Calculated properties

Task: estimate the r2SCAN meta-GGA result for Bi8VSi7O28 (P1) (remark: the magnetic order is undecided).
Answer: net magnetic moment 0.02 μB/atom